transition-state theory on rev-vdW-DF2//r2SCAN+rVV10 gives the reaction O-H* + Ru(acac)2(CO)2 → O-Ru(acac)(CO)2* + Hacac (Ru(acac)2(CO)2 = bis(acetylacetonato)dicarbonylruthenium) at a full inhibitor layer of acetic acid (bound by AcOH + OH* → C2H3O2* + H2O; 3.4 per nm²) on OH-terminated amorphous SiO$_2$ (4.1 OH nm⁻²) (1.45 nm² cell, gas at 10 Pa) (remark: not checked against measurements; crowded by its periodic images; from a constrained structure, not a true saddle; one patch of a glass that a learned potential made; other bonds change too; the slab has a lower form; with estimated vibrations) a log10 of the forward rate constant from the adsorbed state (s⁻¹) at 250 °C of -10.4. transition-state theory on optB88-vdW//r2SCAN+rVV10 gives the reaction Ru(C5H5)* + H2 → RuH* + CpH on amorphous Si3N4 with 4.3 NH2 and 4.3 NH per nm², carrying the product of N-H* + RuCp2 → N-Ru(C5H5)* + CpH (1.16 nm² cell, gas at 10 Pa) (remark: not checked against measurements; from a constrained structure, not a true saddle; its edge-sharing tetrahedra may be unusually reactive; one patch of a glass that a learned potential made; the reference surface relaxed to a lower form; the slab has a lower form; the surface rearranged as it relaxed; with estimated vibrations) a log10 of the forward rate constant from the adsorbed state (s⁻¹) at 250 °C of 5.3.